Computed values

4H-CSi (space group P6<sub>3</sub>mc), complex formed by an Al-on-Si substitution and an interstitial O atom, 4H polytype, charge 0, spin 1/2, on the quasi-cubic site of Si, about Cs symmetry, nucleus: Si with 1 O at 1.67 Å and 3 C at 1.83 to 1.85 Å, 2.63 Å from the atom with the most spin by DD-PBE0 on HSE06 geometries → net spin on the atom (in its Voronoi cell) 0.015 electrons
near-interfacial As DB site (backed by one In and two Ga) with fluorine added to it in the Al<sub>2</sub>O<sub>3</sub>/In<sub>0.5</sub>Ga<sub>0.5</sub>As(110) heterostructure, lower In<sub>0.5</sub>Ga<sub>0.5</sub>As (110) face against Al<sub>2</sub>O<sub>3</sub>, interface 2, 1.0 Å into In<sub>0.5</sub>Ga<sub>0.5</sub>As by HISS (remark: one site in one model; shallow levels aren't counted; a lower structure may be missing; the passivant also bonds to other atoms; the passivant doesn't stay bonded at the defect; the defect moves or rebonds away from this site) → stable charge with the Fermi level at the VBM of In0.5Ga0.5As 0.00 e, stable charge with the Fermi level at the CBM of In0.5Ga0.5As -2 e
bare Ru(0001), reaction SiMe3(NHSiMe3) → Si2C5H16N* + CH3* (SiMe3(NHSiMe3) = hexamethyldisilazane), 1.01 nm² cell, gas at 10 Pa by transition-state theory on rev-vdW-DF2//r2SCAN+rVV10 (remark: this method missed its lab check on sticking probabilities; with estimated vibrations) → log10 of the rate constant of the reaction from the adsorbed state in s⁻¹ (250 °C) 5.3
gaseous W(C2H4)(CO)5, name: pentacarbonyl(ethylene)tungsten by ωB97M-V//ωB97X-D3(BJ) (remark: the ion is at best metastable) → C 2p share of the extra electron's orbital in the relaxed anion 61 %, O 2p share of the extra electron's orbital in the relaxed anion 25 %, C 2s share of the extra electron's orbital in the relaxed anion 6 %, share of the extra electron's orbital in the relaxed anion that lies outside the free atoms' occupied shells 7 %, root-mean-square radius of the extra electron's orbital in the relaxed anion 2.5 Å
aqueous [Ga(C6H5N3)(H2O)5]³⁺, octahedral, singlet, ligand bound by 1 ring N, protonated at ring N; ligand, in any protonation state: benzotriazole by B3LYP-D4/C-PCM with no outer waters → O-H bond length of the most positive H 0.974 Å, zero-point energy 619.5 kJ/mol, coordination number of Ga 6
electron-impact fragmentation of YCl<sub>2</sub>(SH) gas into the positive ion YCl<sub>2</sub>⁺ and the negative ion SH⁻ by CCSD(T)//ωB97X-D3(BJ) (remark: not checked against measurements) → thermochemical threshold energy at 0 K 8.42 eV
initially bare α-Al2O3(0001), after replacing 10.2 O per nm² by 2 F each, reaction O(surface) + F2(g) → 2 F(surface) + 1/2 O2(g), 1.37 nm² cell by HSE06//r2SCAN+rVV10 (remark: not checked against measurements; a rebuilt layer, which a real surface needn't reach) → mean reaction energy (from zero up to this coverage) -5.10 eV
As_Sn in free-standing monolayer 1T-SnS<sub>2</sub> by r2SCAN+rVV10 (remark: such values missed their lab check) → transition level above valence band (+1/0) 0.52 eV, transition level below conduction band (+1/0) 1.44 eV, transition level relative to the vacuum level (+1/0) -6.60 eV, transition level above valence band (0/-1) 1.27 eV, transition level below conduction band (0/-1) 0.69 eV, transition level relative to the vacuum level (0/-1) -5.85 eV
the gas-phase dissociative electron attachment e⁻ + ZrCl(OMe) → ZrCl + OCH3⁻ by PBE0-D3(BJ)//ωB97X-D3(BJ) (remark: not checked against measurements; a ground state's spin is unsure) → thermochemical threshold energy at 0 K 3.64 eV
reaction Ti(CH3NCH2)(N(CH3)2)* → Ti(N(CH3)2)* + CH3NCH2* on Si-terminated C49-TiSi2(021) (axes a < c < b) by RPBE//rev-vdW-DF2 (remark: this method puts whole depositions too far uphill) → reaction energy (each species adsorbed separately) -0.02 eV
OH⁻-mediated Si–Si scission of SiH<sub>2</sub>(OH)-Si(GeH<sub>3</sub>)<sub>3</sub> (a cluster representing SiGe) in aqueous medium, microsolvated by 3 extra waters, 1 mol/L etchant, associative route by r2SCAN-D4/SMD//B3LYP-D4 (remark: this method missed its lab check) → Gibbs energy barrier at 25 °C (largest rise from the reactants or any minimum reached first) 52.7 kJ/mol, log10 of the Eyring rate per bond in s⁻¹ (25 °C, 1 mol/L of etchant) 3.6
zirconium-doped wurtzite AlN (6.25% of the cation sites) with 2.08% compensating cation vacancies, (0001) film, equibiaxial strain -1%, one SQS realization (Al<sub>44</sub>Zr<sub>3</sub>N<sub>48</sub>), single polarization domain by PBEsol (remark: the same calculation in r2SCAN+rVV10 missed its lab check) → piezoelectric constant d33,f of a clamped film (along its normal) 6.82 pm/V
gaseous TiHF3, name: trifluorohydridotitanium by ωB97M-V//ωB97X-D3(BJ) (remark: not checked against measurements) → vertical ionization energy 12.60 eV, adiabatic ionization energy (the cation is rearranged) 9.36 eV, vertical electron affinity 0.91 eV, adiabatic electron affinity 1.69 eV, anion vertical detachment energy 2.38 eV
aqueous cleavage of the Hf-O bond of Hf(OH)3-OZr(OH)3 (a cluster model of doped or mixed HfO2) by water, +3 explicit H2O, pure H2O, hydrolysis by ωB97M-V/SMD//B3LYP-D4 (remark: this method missed its lab check; the metal has fewer neighbors than in many solids, so may react far more easily than its film; the metal may hold too few waters; ωB97M-V's barriers on metals are below measured ones; forms with a further bridge, which can be much lower, were left out) → Gibbs energy barrier at 25 °C (largest rise from the reactants or any minimum reached first) 59.7 kJ/mol, log10 of the Eyring rate per bond in s⁻¹ (25 °C, in pure water) 2.3
H<sub>2</sub>S/graphene (one molecule, free-standing sheet, one C6 ring missing, 6 rim C replaced by N) by r2SCAN+rVV10 (remark: the molecule can also react with the sheet) → zero-point correction to the energy relative to the free gas (at the transition state for passing through) 0.053 eV
AlRu (space group Pm-3m), Ir-on-Al substitution by PBEsol + defect scattering theory (remark: not checked against measurements; it's magnetic in only some functionals) → residual resistivity in the dilute limit 8.21 μΩ cm per at.%
Lu,Nb-codoped polar orthorhombic HfO<sub>2</sub> (Pca2₁) with 3.12% Lu and 3.12% Nb on the cation sites, 0 GPa, Hf<sub>30</sub>LuNbO<sub>64</sub> quasirandom supercell, single configuration by r2SCAN+rVV10 (remark: not checked against measurements) → Hill bulk modulus 225 GPa, Hill shear modulus 119 GPa
amorphous InGaZnO_x (In/Ga/Zn molar ratio 1/4/1), Ga atom (bonded to 5 O; 3.04 Å from the defect) at an O vacancy holding two H (charge 0; as two H on metals; the missing O was bonded to 1 In and 2 Ga; nearest metals Ga at 2.1 Å, Ga at 2.4 Å, In at 2.5 Å, Ga at 2.9 Å and Ga at 3.3 Å) by r2SCAN (remark: such values missed their lab check; a learned potential made the glass) → quadrupole coupling C_Q of ⁷¹Ga -21.0 MHz, field-gradient asymmetry η 0.09
non-crystalline InGaZnO<sub>4</sub> formed by cooling at 270 kelvin per picosecond, O atom (bonded to 1 In and 3 Ga at 1.92 to 2.19 Å), quenched, defect-free, sample ID 4 by LAK on r2SCAN geometries (remark: such values missed their lab check; a learned potential made the glass) → quadrupole coupling C_Q of ¹⁷O -1.35 MHz
amorphous InGaZnO_x (In/Ga/Zn molar ratio 1/1/2), Ga atom (bonded to 5 O at 1.87 to 2.15 Å), quenched, defect-free, sample ID 4 by r2SCAN (remark: such values missed their lab check; a learned potential made the glass) → quadrupole coupling C_Q of ⁷¹Ga -12.2 MHz, field-gradient asymmetry η 0.57
OH* + * → H* + O* on Ni(111), with * a surface site by harmonic transition-state theory on rev-vdW-DF2 (remark: this method missed its lab check on barriers) → log10 of the forward rate constant in s⁻¹ (200 °C) 4.0, log10 of the forward rate constant in s⁻¹ (300 °C) 5.6, log10 of the forward rate constant in s⁻¹ (400 °C) 6.8, log10 of the backward rate constant in s⁻¹ (300 °C, per site at unit coverages) 3.3
the reaction 3 Mo(CO)6(g) + 2 SiHCl3(g) → Mo3Si(s) + SiCl4(g) + 18 CO(g) + 2 HCl(g) by r2SCAN+rVV10//rev-vdW-DF2 (remark: this method missed its lab check, putting depositions too far uphill) → electronic reaction energy 15.98 eV, reaction free energy with each gas at 1 bar (200 °C) 4.19 eV, reaction free energy with each gas at 1 bar (300 °C) 1.95 eV, reaction free energy with each gas at 1 bar (400 °C) -0.26 eV
tetragonal BaNi2As2 (space group I4/mmm), r2SCAN structure by PBEsol → ballistic conductance per area (across the (001) plane) 0.349 ×10¹⁵ S/m², ballistic conductance per area (across the (100) plane) 0.761 ×10¹⁵ S/m², ballistic conductance per area (across the (110) plane) 0.762 ×10¹⁵ S/m², ballistic conductance per area (across the (101) plane) 0.742 ×10¹⁵ S/m², ballistic conductance per area (across the (111) plane) 0.751 ×10¹⁵ S/m²
Rb–Cs pair (neutral atoms, isolated), lowest-energy electronic solution found, classical scattering integral over the repulsive part of the pair potential, energy as E<sub>CM</sub> by scalar-relativistic MP2 (remark: not checked against measurements) → momentum-transfer cross section (at 100 eV) 6.29 Å², momentum-transfer cross section (at 300 eV) 3.67 Å², momentum-transfer cross section (at 1000 eV) 1.91 Å², momentum-transfer cross section (at 3000 eV) 0.999 Å²
the aqueous cleavage of the Si-O bond of Si(OSiH3)2(OH)-OSiH3 (a cluster model of SiO2) by H3PO4 with H3O⁺, 3 further explicit waters, etchant at 1 mol/L, its parts already together, associative path by ωB97M-V/SMD//B3LYP-D4 (remark: this method missed its lab check) → electronic energy of the third transition state relative to the separated reactants (Si-O breaks) -10.7 kJ/mol, electronic energy of the product complex relative to the separated reactants -37.1 kJ/mol
HfO<sub>4</sub>Zr (space group Pc), complex formed by the O vacancy and an interstitial H atom, polar orthorhombic phase, Hf and Zr in alternate (001) planes, charge -2, at a 3-fold site of O, C1 symmetry, local vibrational mode: the 2nd highest of 2 by HSE06 at r2SCAN's lattice → harmonic wavenumber 1168 cm-1
monoclinic (P21/c) Hf0.5Zr0.5O2 with Ca on 6.25% of the cation sites and W on 6.25% of the cation sites, stress-free, one quasi-random Hf14Zr14Ca2W2O64 cell by r2SCAN+rVV10 (remark: not checked against measurements) → mean optical permittivity 4.82
the reaction CO2* → CO* + O* on Si-terminated hexagonal MoSi2(10-11) by harmonic transition-state theory on RPBE//rev-vdW-DF2 (remark: the reactant is unbound in this method, so this means little) → log10 of the forward rate constant in s⁻¹ (200 °C) 11.9, log10 of the forward rate constant in s⁻¹ (300 °C) 12.4, log10 of the forward rate constant in s⁻¹ (400 °C) 12.7
amorphous InGaZnO_x (In/Ga/Zn molar ratio 1/3/6), O atom (bonded to 1 Ga and 2 Zn; 3.21 Å from the defect) at an O vacancy holding one H (charge +1; as H on metal; the missing O was bonded to 1 In and 2 Zn; nearest metals Zn at 1.9 Å, In at 2.1 Å, Zn at 2.4 Å, Zn at 3.0 Å and Zn at 3.0 Å) by LAK on r2SCAN geometries (remark: such values missed their lab check; a learned potential made the glass) → quadrupole coupling C_Q of ¹⁷O 5.74 MHz
gas-phase reaction Mg(thd)2 + NH3 → Mg(NH2)(thd) + Hthd, thd: 2,2,6,6-tetramethyl-3,5-heptanedionato by r2SCAN-D4//PBE0-D3(BJ) (remark: not checked against measurements) → reaction enthalpy at 298 K 197.6 kJ/mol
clean copper (100) surface, ordered monolayer of the thiol C12H10S (R-SH → RS* + ½ H2, R = biphenyl-4-yl), 5.26 molecules per square nanometre, with 2 in the computational cell by r2SCAN+rVV10 on rev-vdW-DF2 geometries (remark: this kind of calculation missed its lab check; without the metal adatoms that real thiolates bind; such changes were mostly too negative) → change in work function on coating -1.67 eV
P42/nmc tetragonal HfO<sub>2</sub> containing 6.25% lanthanum and 6.25% tantalum on the metal sites, 0 GPa, Hf<sub>28</sub>La<sub>2</sub>Ta<sub>2</sub>O<sub>64</sub> quasirandom supercell, single configuration by r2SCAN+rVV10 (remark: not checked against measurements; the tetragonal cell is distorted, and is tetragonal only on average) → mean optical permittivity 4.78